First-principles data

r²SCAN predicts that monoclinic Na2SmBiS4 [P2/m, #10] has a hole eff. mass (8° from a) of 0.28 m0, a m_h* (8° from c*) of 1.4 m0 and a hole mass along the b-axis of 1.6 m0. r²SCAN predicts that monoclinic Y4O(NO3)(OH)9 [P21, #4] has a bulk modulus B_0 of 70 GPa. r²SCAN predicts that orthorhombic Sc3SiN [Cmcm, #63] has an elastic modulus c11 of 196 GPa, an elastic modulus c12 of 65.9 GPa, an elastic modulus c13 of 67.1 GPa, an elastic modulus c22 of 181 GPa, an elastic modulus c23 of 75.4 GPa and an elastic modulus c33 of 247 GPa. r²SCAN+U shifted to the HSE06 gap gives rhombohedral CrTi3Sn2(PO4)6 [R3, #146] a calculated absorption onset energy minus bandgap of 0.00 eV, a direct absorption onset at α = 10 μm⁻¹ of 1.24 eV, a direct-transition absorption coefficient α(589 nm) of 0.00 per μm and an ideal solar conversion efficiency of a 0.5 micron thick PV cell without phonon-assisted absorption of 9.1 %.